{"formula": "bare Mo(110)", "case": "reaction AlEt3 → C6H14Al* + H* (by C-H scission; AlEt3 = triethylaluminium), 1.12 nm² cell, gas at 10 Pa", "xc": "transition-state theory on r2SCAN+rVV10", "remark": "this method missed its lab check on sticking probabilities; a lower path may exist; with estimated vibrations", "base-10 logarithm of the per-site net rate in s⁻¹ at 150 °C, assuming no competing reactions": 4.4, "base-10 logarithm of the per-site net rate in s⁻¹ at 250 °C, assuming no competing reactions": 4.3, "base-10 logarithm of the per-site net rate in s⁻¹ at 350 °C, assuming no competing reactions": 4.3, "base-10 logarithm of the per-site net rate in s⁻¹ at 450 °C, assuming no competing reactions": 4.3}
{"formula": "CuInP₂S₆ single layer adopting the CuInP₂S₆-type lattice", "case": "initially polar structure relaxed under -2% biaxial strain, P pointing up", "xc": "DFT-r2SCAN", "remark": "not checked against measurements", "lattice constant [Å]": 5.992, "vertical distance between the topmost and bottommost atoms [Å]": 3.39, "out-of-plane 2D polarization (positive upward) [pC/m]": 4.390, "electrostatic potential difference (top vacuum minus bottom vacuum) [V]": 0.496, "mean in-plane 2D stress (positive if tensile) [N/m]": -2.17}
{"formula": "amorphous-phase InGaZnO₄", "case": "Ga atom (bonded to 5 O; 3.29 Å from the defect) at interstitial H (charge +1; as a hydroxyl; nearest metals Zn at 2.2 Å, Ga at 2.3 Å, In at 2.4 Å, In at 2.6 Å and Zn at 2.7 Å)", "xc": "HSE06 on r2SCAN geometries", "remark": "such values missed their lab check; a learned potential made the glass", "⁷¹Ga quadrupole coupling constant (C_Q) [MHz]": -20.2}
{"formula": "vacuum-separated Hf₀.₅Zr₀.₅O₂ (101) slab containing 8 cation planes and constructed from the non-centrosymmetric orthorhombic structure (space group Pca2_1)", "case": "polar axis c, Hf and Zr in alternate planes, with 1 × (O replaced by N on the positive face and H⁺ added on the negative face) per 37 Å² cell", "xc": "r2SCAN+rVV10", "remark": "not checked against measurements", "average Bader charge on the cations of cation plane 1, counting from the surface with positive polarization charge [e]": 2.53, "average Bader charge on the cations of cation plane 2, counting from the surface with positive polarization charge [e]": 2.60, "average Bader charge on the cations of cation plane 3, counting from the surface with positive polarization charge [e]": 2.66, "average Bader charge on the cations of cation plane 4, counting from the surface with positive polarization charge [e]": 2.67, "average Bader charge on the cations of cation plane 5, counting from the surface with positive polarization charge [e]": 2.67, "average Bader charge on the cations of cation plane 6, counting from the surface with positive polarization charge [e]": 2.67}
{"formula": "gas-phase dissociative electron attachment e⁻ + Cu(acac)(PF3) → Cu(acac)⁻ + PF3", "case": "acac: acetylacetonato", "xc": "ωB97M-V//ωB97X-D3(BJ)", "remark": "not checked against measurements", "0 K thermochemical limit for the reaction [eV]": 1.03}
{"formula": "a Si dangling bond (backed by three C) near the interface of nitrided SiO2 on the polar faces of 4H-SiC", "case": "0.7 Å into the 4H-SiC from interface 1, the Si face, (0001), of 4H-SiC against nitrided SiO2, total charge +1, reaction: Si-H + H on an anion → bare Si + H2", "xc": "HISS", "remark": "one path at one site in one model; the same calculation in HSE06 missed its lab check", "ETS − EIS [eV]": 1.29, "reverse energy barrier [eV]": 0.13, "energy difference between final and initial states, E_f − Ei [eV]": 1.16}
{"formula": "SiCl₃OC(CH₃)(CHC(CH₃)(O)) on NiSi₂(111), Si termination", "xc": "rev-vdW-DF2", "remark": "this method missed its lab check on binding energies; a lower, chelated state may have been missed", "ΔG of adsorption at 200 °C and a pressure of 10 Pa, harmonic adsorbate model [eV]": -0.13, "ΔG of adsorption at 300 °C and a pressure of 10 Pa, harmonic adsorbate model [eV]": 0.18, "ΔG of adsorption at 400 °C and a pressure of 10 Pa, harmonic adsorbate model [eV]": 0.48}
{"formula": "GeSi₃", "sg": "P4̄m2, no. 115", "case": "gold at an interstitial site, ordered alloy, chemical potentials referenced to the elemental phases", "xc": "DFT-HSE06", "remark": "a lower state may be missing; not checked against measurements", "formation energy for EF in the middle of the band gap [eV]": 2.69, "q minimizing the formation energy E_f(q) at EF = Eg/2 above the VBM [e]": 1, "E_f(q = +1, EF = E_VBM) [eV]": 2.22, "E_f(q = 0, EF = E_VBM) [eV]": 2.99, "E_f(q = -1, EF = E_VBM) [eV]": 3.81}
{"formula": "near-interface Si dangling bond (back bonds: 2 Si, 1 O) in a HfO₂/SiO₂/Si(001) stack", "case": "0.6 Å into the Si from interface 1, the upper (001) face of Si against SiO2, total charge +1, reaction: Si-H + H in a bond of the channel → bare Si + H2", "xc": "HSE06 + transition-state theory with a kT/h prefactor", "remark": "one path at one site in one model; this method missed its lab check", "log10 of the ZPE-corrected reverse rate constant in s⁻¹ at 125 °C": 3.8, "log10 of the ZPE-corrected reverse rate constant in s⁻¹ at 400 °C": 7.8}
{"formula": "gas-phase dissociative electron attachment e⁻ + GeHMeCl2 → GeHMeCl⁻ + Cl", "xc": "r2SCAN-D4//ωB97X-D3(BJ)", "remark": "not checked against measurements", "0 K thermochemical limit for the reaction [eV]": 2.10}
{"formula": "1T-TiTe2", "sg": "P-3m1", "case": "r2SCAN structure", "xc": "DFT-HSE06", "remark": "without dispersion, so weakly bound layers or chains may lie too far apart; the lattice has imaginary phonons at 295 K in one or more functionals", "vF (Fermi-surface average) [×10⁵ m/s]": 5.34}
{"formula": "diamond cubic silicon", "case": "cobalt on a lattice site, charge -2, spin 3/2, about Td symmetry, nucleus: Si with 4 Si at 2.35 to 2.36 Å, 3.84 Å from the atom with the most spin, mean of 12 alike", "xc": "r2SCAN on HSE06 geometries", "remark": "sensitive to the k-mesh", "integrated spin magnetization in the atom's Voronoi volume [electrons]": 0.023}
{"formula": "interstitial N segregated to the IrAl(110)/WC-structured TaN(0001) interface with Ta termination of the TaN", "case": "1.14 nm² of interface per solute atom, surface cell ratio 9:16, relative rotation 5.9°, residual TaN strain -0.4% / -4.2%", "xc": "DFT-PBEsol", "remark": "the same calculation in r2SCAN missed its lab check; an idealized interface, with no sites tried inside the TaN; the conductor would break within itself first", "ΔW_sep per solute atom (Rice-Wang), solute on the TaN fracture surface, negative for embrittlement [eV]": -1.98}
{"formula": "wurtzite CoO(0001) with 5.7 bridging OH per nm² (a model of native cobalt oxide)", "case": "reaction [C2H3O2]* + Hf(NMe2)4 → NMe2* + [C2H3O2]Hf(NMe2)3* (Hf(NMe2)4 = tetrakis(dimethylamido)hafnium) at a full inhibitor layer of acetic acid (bound by AcOH + OH* → C2H3O2* + H2O; 5.7 per nm²), less one molecule per cell,, cell footprint 1.40 nm²", "xc": "r2SCAN+rVV10", "remark": "not checked against measurements; other bonds change too; the top may be a constrained point on the way into the layer", "TS energy relative to separated reactants [eV]": 1.05}
{"formula": "monoclinic hafnium oxide", "sg": "P2₁/c, no. 14", "case": "phosphorus-for-oxygen substitution, O sublattice position coordinated by 3 Hf atoms, mean separation 2.08 Å, total spin magnetization 0 μB (charge state +5), 1 μB (charge state +4), metastable state of the +4 defect", "xc": "DFT-HSE06", "remark": "it has rearranged away from the named sites; one charge is never the lowest (negative U); the host also self-traps holes; such barriers missed their lab check, and real ones can be far lower", "classical barrier to hole trapping by the defect in charge state +4, from configuration-coordinate curves [eV]": 0.06, "Marcus barrier for hole capture in charge state +4 [eV]": 0.16}
{"formula": "beta-silicon nitride", "sg": "P6₃/m, no. 176", "case": "gallium-for-silicon substitution", "xc": "DFT-HSE06", "remark": "not checked against measurements", "maximum stable charge state, q_max [e]": 0.00, "minimum stable charge state [e]": -1}